Simulation summary

Task: estimate the r2SCAN result for the point defect As_Si in beta-trisilicon tetranitride (in the q = -1 charge state).
Answer: q_Bader(N) averaged over 3 atoms 1.7 Å from the defect center -2.01 e, Bader atomic charge at a single N site (distance to defect centre: 2.6 Å) -2.21 e, q_Bader(Si) averaged over 6 atoms 2.9 Å from the defect center 3.08 e, Bader atomic charge at a single N site (distance to defect centre: 2.9 Å) -2.29 e, Bader atomic charge at a single Si site (distance to defect centre: 3.6 Å) 3.07 e and q_Bader(N) averaged over 2 atoms 3.6 Å from the defect center -2.31 e